cubic Ba1 Fe1 O6 Ru1 Sr1 [F-43m] (SL with (m, n) = (1, 1)) was studied in DFT-HSE06 (remark: not the ground state), where its formation energy equals -2.05 eV per atom. orthorhombic Pt5 Ru1 [Cmmm] was studied in GAM, where its formation energy equals 0.05 eV per atom. monoclinic Bi2 Lu1 O8 Y1 [C2] (SL with (m, n) = (1, 1)) was studied in DFT-PBEsol, where its formation energy equals -2.07 eV per atom. Within DFT-PBEsol, PdPtTe2 [P-6m2] (4 + 4 superlattice) is found to have a formation energy of -0.30 eV per atom. Within mBEEF, orthorhombic Mo1 Ru2 Si2 Ta1 [Pmm2] (SL with (m, n) = (1, 1)) is found to have a formation energy of -0.41 eV per atom. Within DFT-PBEsol, tetragonal B1 C1 Ru2 Y4 Zn2 [P4/mmm] (SL with (m, n) = (1, 1)) is found to have a formation energy of -0.33 eV per atom. Within DFT-r2SCAN, Pd2AlCu [P4/mmm] (1 + 1 superlattice) is found to have a formation energy of -0.63 eV per atom. Within DFT-r2SCAN, tetragonal Cu4 Mo1 Ni3 [P-4m2] is found to have a formation energy of 0.17 eV per atom. tetragonal C1 Ca6 Mg2 N1 [P4/mmm] (SL with (m, n) = (1, 1)) was studied in DFT-HSE06, where its formation energy equals -0.08 eV per atom. monoclinic Ba1 Eu1 Ge1 Si3 Zn4 [Cm] (SL with (m, n) = (2, 2)) was studied in DFT-HSE06, where its formation energy equals -0.36 eV per atom. Within DFT-PBEsol, rhombohedral ordered AlP0.5Sb0.5 [R-3m] is found to have a formation energy of -0.16 eV per atom. tetragonal Li1 Mg2 Y1 [P4/mmm] (SL with (m, n) = (2, 2)) was studied in MACE-MPA-0 (machine-learned potential), where its formation energy equals -0.07 eV per atom. monoclinic Au1 In2 Sb1 Sn2 [P2/c] (SL with (m, n) = (2, 2)) was studied in DFT-r2SCAN, where its formation energy equals -0.02 eV per atom. HfZrCu2Sn4 [P4mm] was studied in DFT-PBEsol, where its formation energy equals -0.35 eV per atom. orthorhombic Au2 Ba2 Ga1 Sn1 [Pmc2_1] (SL with (m, n) = (1, 1)) was studied in r2SCAN+SOC (remark: doubtful: it includes the strain energy of another functional's geometry), where its formation energy equals -0.70 eV per atom. Within PET-MAD-S 1.6 (machine-learned potential), Ta2Te2Se3S3 [Pm] (1 + 1 superlattice) is found to have a formation energy of -0.57 eV per atom. Within LAK, orthorhombic Hf1 Pb2 [Cmcm] (remark: doubtful: it includes the strain energy of another functional's geometry) is found to have a formation energy of 0.32 eV per atom. Within PET-OMat-S (machine-learned potential), orthorhombic Ag6 In1 Sn1 [Cmme] (SL with (m, n) = (2, 2)) is found to have a formation energy of -0.03 eV per atom. Cu3Ru3Ir2 [P-6m2] (1 + 1 superlattice) was studied in DFT-PBEsol, where its formation energy equals 0.23 eV per atom. rhombohedral Ag1 Cu1 Ga1 Ru1 Sc4 [R-3m] (SL with (m, n) = (2, 2)) was studied in DFT-PBEsol, where its formation energy equals -0.48 eV per atom. HfFeZn4 [F-43m] was studied in AM05 (remark: doubtful: it includes the strain energy of another functional's geometry), where its formation energy equals -0.12 eV per atom. Within DFT-r2SCAN, orthorhombic ordered SrGe0.25Si0.75 [Pmm2] is found to have a formation energy of -0.59 eV per atom. NaInAs [C2/m] was studied in DFT-r2SCAN, where its formation energy equals -0.50 eV per atom. trigonal P2 Ru3 [P-3m1] was studied in DFT-HSE06, where its formation energy equals -0.69 eV per atom. Within MACE-MPA-0 (machine-learned potential), tetragonal Co1 Mo1 Ti2 [P4/mmm] is found to have a formation energy of -0.26 eV per atom. Within WC, orthorhombic Cu2 Hg1 S2 Sb1 Se2 [Fmm2] (SL with (m, n) = (1, 1)) is found to have a formation energy of -0.16 eV per atom. Within PET-OMat-S (machine-learned potential), tetragonal Mn2 Ni2 Pt1 [P4/n] (SL with (m, n) = (2, 2)) is found to have a formation energy of -0.08 eV per atom. Within DFT-PBEsol, delafossite copper scandium oxide [R-3m] is found to have a formation energy of -2.44 eV per atom. Within r2SCAN-L, orthorhombic B2 Ti1 V1 [Amm2] (SL with (m, n) = (1, 1)) (remark: doubtful: it includes the strain energy of another functional's geometry) is found to have a formation energy of -0.84 eV per atom. Within r2SCAN+D3(BJ), monoclinic Ag1 Mg1 Sr2 [P2_1/m] is found to have a formation energy of -0.12 eV per atom. Within PET-OMat-S (machine-learned potential), orthorhombic ordered Cr5Sn0.5Ge0.5 [Cmmm] (SL with (m, n) = (1, 1)) is found to have a formation energy of 0.11 eV per atom. rhombohedral Bi1 Ru3 Sb1 Ti2 [R3m] (SL with (m, n) = (2, 2)) was studied in BLYP (remark: doubtful: it includes the strain energy of another functional's geometry), where its formation energy equals -0.21 eV per atom.